formula; symmetry; case; theory; remark; three-axis-averaged transverse orbital Δρ/ρ(0) at Bℓ = 100 T nm (ℓ the mean free path) [%]; three-axis-averaged transverse orbital Δρ/ρ(0) at Bℓ = 1000 T nm (ℓ the mean free path) [%]; orbital Δρ∥/ρ0 averaged over three axes at Bℓ = 100 T·nm [%]; orbital Δρ∥/ρ0 averaged over three axes at Bℓ = 1000 T·nm [%]
Pb2P3O10; Cm; r2SCAN-optimized geometry with lattice parameters c < a < b; PBEsol + Boltzmann transport with a constant mean free path; not checked against measurements; 1.3; 34; 0.37; 12
Lu3Cu3Ga8; Immm; crystal structure from r²SCAN, cell edges a, b, c in order of increasing length; r2SCAN with spin–orbit coupling + Boltzmann transport with a constant mean free path; not checked against measurements; 3.7; 74; 1.5; 25
Li2AuIn; F-43m; structure optimized with r2SCAN; PBEsol + Boltzmann transport with a constant mean free path; not checked against measurements; 0.41; 16; 0.32; 9.6
YNi4Si; Cmmm; r2SCAN structure, axes c < a < b; PBEsol + Boltzmann transport with a constant mean free path; not checked against measurements; 1.6; 44; 0.93; 23